Simulation summary

r2SCAN meta-GGA gives Na2PmHoS4 [P2/m] a hole effective mass along a of 1.0 m_e, a m*h,b of 1.0 m_e and a hole effective mass perpendicular to the ab plane of 1.7 m_e.
r2SCAN+rVV10 gives CuAlBr2Cl2 [No. 5] a hole mass 4° off the a-axis of 4.3 m_e and a hole effective mass at 4° from the normal to the ab plane of 20 m_e.
r2SCAN+U+rVV10 gives Co(OH)2 [No. 12] a m*h,b of 0.81 m_e and a hole effective mass along a of 3.9 m_e.
r2SCAN+rVV10 predicts that C17H19ClN2Ti [No. 2] has a hole effective mass at 21° from [11−1] of 26 m_e and an effective hole mass along a direction 17 degrees from the crystallographic b axis of 47 m_e.
r2SCAN meta-GGA predicts that KP4N7 [No. 62] has a m*h,b of 1.0 m_e and a c-axis hole mass mh,c of 3.3 m_e.
r2SCAN meta-GGA predicts that CaLaMgNbO6 [Cm] has a hole effective mass mh* at 13° from the (100) normal of 5.1 m_e and a hole mass transverse to that direction of 2.8 m_e.
r2SCAN+U gives Ac2NiNpO8 [No. 2] a hole effective mass at 18° from [1−10] of 2.2 m_e, a valence-band hole effective mass at an angle of 12° to c of 6.3 m_e and a hole mass 27° off the a-axis of 14 m_e.
r2SCAN meta-GGA gives CuRhO2 [P63/mmc] a hole eff. mass (ab plane) of 1.8 m_e and a c-axis hole mass mh,c of 6.8 m_e.
r2SCAN+rVV10 predicts that Cs2HgTl2Te2 [C2/m] has a hole mass 7° off the a-axis of 0.19 m_e, a m*h,b of 1.2 m_e and a hole effective mass at 7° from the normal to the ab plane of 3.6 m_e.
r2SCAN meta-GGA gives V2Fe3Ge2 [No. 160] a hole eff. mass (ab plane) of 1.4 m_e and a c-axis hole mass mh,c of 2.2 m_e.
r2SCAN meta-GGA gives BaCr10S16 [No. 2] a hole mass 3° off the a-axis of 3.9 m_e, a hole effective mass at 4° from the normal to the ab plane of 4.7 m_e and an effective hole mass along a direction 12 degrees from the crystallographic b axis of 11 m_e.
r2SCAN meta-GGA gives ScNpTiO6 [No. 102] a hole eff. mass (ab plane) of 8.6 m_e.